| Crystal | System | Theory | Remark | Result |
|---|---|---|---|---|
| Br loss from Ta(NH₃)Br₃* to give Ta(NH₃)Br₂* and Br* on the N-terminated (101̄1) facet of epsilon-TaN | - | RPBE//rev-vdW-DF2 | - | intrinsic activation energy of the surface step, from the adsorbed reactant 0.09 eV |
| the reaction Ru(Me-amd)2(CO)2* → Ru(CH3NC(CH2)NCH3)(Me-amd)(CO)2* + H* on Ru(10-11) | Me-amd: N,N'-dimethylacetamidinate | optB88-vdW//rev-vdW-DF2 | the same calculation in rev-vdW-DF2 missed its lab check | intrinsic activation energy of the surface step, from the adsorbed reactant 0.41 eV; apparent activation energy relative to the gas-phase reactant -4.80 eV |
| IrH(CO)₃* dissociation to Ir(CO)₃* + H* at the (111) surface of iridium | - | RPBE//rev-vdW-DF2 | - | intrinsic activation energy of the surface step, from the adsorbed reactant 0.12 eV |
| reaction Ti(NH3)(Cp)* → Ti(Cp)* + NH3* on N/Ti-terminated TiN(100) | - | r2SCAN+rVV10//rev-vdW-DF2 | the same calculation in rev-vdW-DF2 missed its lab check; the saddle has no imaginary mode on a rigid slab | intrinsic activation energy of the surface step, from the adsorbed reactant 0.40 eV |
| reaction Al(CH3CH(CH2)CH3)3* → Al(CH3CH(CH2)CH3)2* + CH3CH(CH2)CH3* on Al-terminated Al3Ti(110) | - | rev-vdW-DF2 | this method missed its lab check | intrinsic activation energy of the surface step, from the adsorbed reactant 0.05 eV; apparent activation energy relative to the gas-phase reactant -1.07 eV |
| the reaction Al(N(CH3)2)2F* → Al(N(CH3)2)F* + N(CH3)2* on Al/Co-terminated CoAl(110) | - | optB88-vdW//rev-vdW-DF2 | the same calculation in rev-vdW-DF2 missed its lab check; the barrier may be far too high, as the path may not begin at the reactant's lowest pose | intrinsic activation energy of the surface step, from the adsorbed reactant 0.68 eV; apparent activation energy relative to the gas-phase reactant -2.04 eV |
| CO₂(ads) → CO(ads) + O(ads) on IrAl(110) with mixed Al/Ir termination | - | r2SCAN+rVV10//rev-vdW-DF2 | the same calculation in rev-vdW-DF2 missed its lab check | intrinsic activation energy of the surface step, from the adsorbed reactant 0.28 eV; apparent activation energy relative to the gas-phase reactant -0.40 eV |
| NH₂NH* dissociation into NH₂* and NH* on Cu(111) | - | r2SCAN+rVV10//rev-vdW-DF2 | the same calculation in rev-vdW-DF2 missed its lab check | intrinsic activation energy of the surface step, from the adsorbed reactant 1.07 eV |
| SiHI* → SiH* + I* step on ruthenium/silicon-terminated CsCl-type RuSi(110) | - | r2SCAN+rVV10//rev-vdW-DF2 | the same calculation in rev-vdW-DF2 missed its lab check; the saddle is mainly another motion than the bond's breaking | intrinsic activation energy of the surface step, from the adsorbed reactant 0.03 eV |
| bond cleavage in adsorbed SiClN(C(CH₃)(NCH(CH₃)₂))(CH(CH₃)₂) yielding the adsorbates SiN(C(CH₃)(NCH(CH₃)₂))(CH(CH₃)₂) and Cl on CoSi(100) with mixed Co/Si termination | - | optB88-vdW//rev-vdW-DF2 | the same calculation in rev-vdW-DF2 missed its lab check | intrinsic activation energy of the surface step, from the adsorbed reactant 0.29 eV |
| CH₃O* ⟶ CH₃* + O* at the Ni-terminated (100) facet of δ-phase Ni₂Si (lattice constants b < a < c) | - | rev-vdW-DF2 | this method missed its lab check | intrinsic activation energy of the surface step, from the adsorbed reactant 1.37 eV |
| surface decomposition of CH₄* to CH₃* + H* on the Si termination of CoSi₂(111) | - | RPBE//rev-vdW-DF2 | the barrier may be too low, as DFT didn't follow the whole path | intrinsic activation energy of the surface step, from the adsorbed reactant 1.57 eV; apparent activation energy relative to the gas-phase reactant 1.62 eV |
| CH₃OH* dissociation to CH₃O* + H* at the (111) surface of molybdenum | - | rev-vdW-DF2 | this method missed its lab check | intrinsic activation energy of the surface step, from the adsorbed reactant 0.43 eV; apparent activation energy relative to the gas-phase reactant -0.48 eV |
| reaction Ni(cyclo[C(CHCH3)CHCHCHCH])* → Ni* + cyclo[C(CHCH3)CHCHCHCH]* on Al/Ni-terminated NiAl(110) precovered with 2.1 I per nm² | 0.94 nm² cell | optB88-vdW//rev-vdW-DF2 | the same calculation in rev-vdW-DF2 missed its lab check on clean surfaces' barriers; only an estimate, as no saddle converged | intrinsic activation energy of the surface step, from the adsorbed reactant 1.74 eV; reverse Ea relative to isolated adsorbed products 0.99 eV; transition-state destabilisation relative to the clean surface, both energies referenced to the gas (positive = less stable) 0.19 eV |
| reaction Ir(acac)3* → Ir(acac)2* + acac* on Si-terminated IrSi(011) (axes b < a < c) | acac: acetylacetonate | rev-vdW-DF2 | this method missed its lab check; DFT didn't follow the whole path | intrinsic activation energy of the surface step, from the adsorbed reactant 1.18 eV; apparent activation energy relative to the gas-phase reactant -0.79 eV |
| reaction Mo((CH3)3CN)2(N(CH3)2)(NH)* → Mo((CH3)3CN)2(N(CH3)2)N* + H* on Mo/N-terminated β-Mo2N(001) | - | rev-vdW-DF2 | this method missed its lab check; the program warned about an electronic state | intrinsic activation energy of the surface step, from the adsorbed reactant 1.24 eV |